When Sr3Cu2TaO9 (P-3m1) is calculated with DFT-r2SCAN, the energy of formation is -2.25 eV/atom.